First-principles data

- monoclinic ordered Mg₀.₇₅Zn₀.₂₅Cu₂ (Cm, No. 8), Li at the Cu position (Li_Cu) (site 3 of 4), 1 out of 24: DFT-PBEsol DOS within ~0.4 eV of EF 0.372 states/eV per atom
- cubic As₃Pd₄Ru₄Sb (P-43m, No. 215): DFT-r2SCAN DOS within ~0.4 eV of EF 0.541 states/eV per atom, Voigt–Reuss–Hill shear modulus 60.91 GPa, Hill-averaged Young's modulus 164.4 GPa, enthalpy of mixing ΔH_mix from the F-43m end members RuPdSb and RuPdAs 11.32 meV atom⁻¹, ν (Hill average) 0.349, longitudinal sound velocity vl (polycrystalline) 5.164 km s⁻¹
- trigonal Al₂C₄Mo₃Ta₃ (P-3m1, No. 164), neutral Mo monovacancy (V_Mo) (3-fold site), calculated in a cell of 48 atoms: DFT-r2SCAN DOS within ~0.4 eV of EF 0.389 states/eV per atom
- trigonal Al₂BaMgZn₂ (P-3m1, No. 164): DFT-HSE06 DOS within ~0.4 eV of EF 0.403 states/eV per atom